{"formula": "SrCu₂O₂", "sg": "I4₁/amd", "case": "uniaxial [110] strain of +0.8%", "xc": "rigid-ion Morse (force field)", "remark": "doubtful: it relaxed to a cell whose proportions differ from the given one's by over 8%", "cell volume per atom [Å^3/atom]": 13.7}
{"formula": "CuGaZn", "sg": "P4/nmm", "xc": "DFT (PBEsol)", "cell volume per atom [Å^3/atom]": 15.4}
{"formula": "NaB₂NbO₆", "sg": "R3̄", "xc": "DFT (PBEsol)", "cell volume per atom [Å^3/atom]": 11.0}
{"formula": "HfWSi", "sg": "Fmmm", "xc": "vdW-DF3-opt2", "cell volume per atom [Å^3/atom]": 16.0}